- (101) surface of α-cristobalite SiO₂ with 4.9 Q³ silanols per nm², reaction O-H* + Si(OMe)4 + MeNH2 → O-Si(OMe)3* + MeOH + MeNH2 (first ligand exchange), 1.63 nm² cell: HSE06-D3(BJ)//r2SCAN+rVV10 calculated gap between the highest occupied and lowest unoccupied levels of the unreacted thin slab (surface states included) 7.75 eV, top of the slab's occupied states referenced to vacuum before the step -9.20 eV, slab LUMO energy relative to vacuum before the reaction step -1.44 eV, calculated band gap of the thin slab after the reaction step (surface states included, any gas-phase product removed) 7.33 eV, energy of the slab's highest occupied state with respect to vacuum after reaction and desorption of any gaseous byproduct -8.16 eV, vacuum-aligned lowest empty level of the slab after reaction and purge of any gaseous product -0.82 eV